{"formula": "CsRu2As2", "sg": "I4/mmm", "case": "(101) surface, 7.7 Å film", "xc": "MGGAC", "density of states within about 0.2 eV of the Fermi energy [states/eV per atom]": 0.686}
{"formula": "UFe₃B₂", "sg": "P6/mmm", "xc": "r2SCAN-L", "density of states within about 0.4 eV of the Fermi energy [states/eV per atom]": 0.729}
{"formula": "zinc-blende GaP", "sg": "F4̄3m", "case": "Co_Ga center, on 1 of 27 sublattice sites", "xc": "r2SCAN+rVV10", "M_tot per cell [μB]": 2, "highest spin magnetic moment among all atomic sites [μB]": 1.835}
{"formula": "NbRh₂Cu", "sg": "P4/mmm", "case": "Pd_Cu center, on 1 of 8 sublattice sites", "xc": "SevenNet-l3i5 (machine-learned potential)", "ΔE_sub [eV]": -0.59}
{"formula": "YSc4InN6", "sg": "P-3m1", "case": "neutral Sc vacancy (site 2 of 2), 36-atom cell", "xc": "DFT-r2SCAN", "mean outward relaxation of the nearest neighbours around the defect [angstrom]": 0.163, "largest displacement of a host atom [angstrom]": 0.166}
{"formula": "CsMoTeO₆", "sg": "P312", "case": "(112̄0) surface plane, 5.4 Å thick layer", "xc": "DFT-HSE06", "valence band maximum below the vacuum level [eV]": 5.45}
{"formula": "Mg4Pd5Au4", "sg": "C2/m", "case": "Hg substituting for Au (site 1 of 2), 12.5% Hg", "xc": "TM", "density of states within about 0.4 eV of the Fermi energy [states/eV per atom]": 0.352}
{"formula": "FeGa3", "sg": "P42/mnm", "case": "S substituting for Ga (3-fold site), 1 in 24", "xc": "DFT-PBEsol", "remark": "doubtful: the moment doesn't fit the electron count, so bands are partly filled on this k-mesh", "M_tot per cell [μB]": 0.704, "highest spin magnetic moment among all atomic sites [μB]": 0.223}
{"formula": "SrCaAuAl", "sg": "Amm2", "xc": "OFR2", "remark": "doubtful: it includes the strain energy of another functional's geometry", "ΔHf [eV atom⁻¹]": -0.48}
{"formula": "RbScHgF₆", "sg": "P312", "xc": "DFT-PBEsol", "Voigt–Reuss–Hill shear modulus [GPa]": 9.26, "modulus of elasticity (Hill average) [GPa]": 24.84, "second-order elastic constant C11 [GPa]": 55.92, "second-order elastic constant C12 [GPa]": 37.92}
{"formula": "SrMg₂Ti₂O₇", "sg": "Imm2", "case": "neutral Srᵢ center, periodic cell with 24 atoms", "xc": "DFT-PBEsol", "remark": "doubtful: the moment doesn't fit the electron count, so bands are partly filled on this k-mesh", "M_tot per cell [μB]": 0.509, "highest spin magnetic moment among all atomic sites [μB]": 0.102}
{"formula": "ZrCoCu₂", "sg": "Fmmm", "xc": "SevenNet-l3i5 (machine-learned potential)", "volume per atom [Å³ per atom]": 13.8}